We ran r²SCAN on an In atom (bonded to 5 O; 3.97 Å from the defect) at interstitial H (charge -1; as a hydroxyl; nearest metals Ga at 2.4 Å, Ga at 2.4 Å, Zn at 2.6 Å, Zn at 3.1 Å and Zn at 3.1 Å) in amorphous InGaZnO₄ (remark: not checked against measurements; a learned potential made the glass; metals trap two of the electrons, and in HSE06 such forms are almost never as stable as charge +1; includes a lasting rearrangement of the glass; without the cell's charged background, about 0.2 eV higher per unit of positive charge; with the core hole its sign may differ) and found that its initial-state chemical shift of the In 1s binding energy from its mean in the defect-free film is -0.33 eV and its initial-state ΔBE(In 1s) vs. the same atom without the defect is 0.09 eV.